We ran r2SCAN+rVV10 on C28H28N4O2S2 (P-1, no. 2) and found that its dE_g/dP is -6.3 meV/GPa, its calculated volume deformation potential of the band gap a_V is 0.07 eV, its calculated a_V (lowest direct gap) is -0.03 eV and its bulk modulus (K) is 11.1 GPa. When Sr2Ir4GaSn3 (P-4m2, no. 115) is calculated with DFT (r2SCAN), the single-crystal elastic constant C11 is 164 GPa, the single-crystal elastic constant C12 is 80.3 GPa, the single-crystal elastic constant C13 is 101 GPa, the single-crystal elastic constant C33 is 169 GPa, the single-crystal elastic constant C44 is 37.4 GPa and the single-crystal elastic constant C66 is 42.3 GPa. We ran r2SCAN+rVV10 shifted to the HSE06 gap on TlLaTiO4 (P4/nmm, no. 129) and found that its refractive index extrapolated to infinite wavelength is 2.32, its ion-clamped dielectric constant is 5.39, its 589 nm refractive index is 2.43, its static electronic birefringence is 0.016, its birefringence value (Δn) at λ = 589 nm is 0.002 and its Abbe no. is 16. We ran DFT (r2SCAN) on SmYNCl3 (C2/m) and found that its CBM effective mass is 1.80 m_e.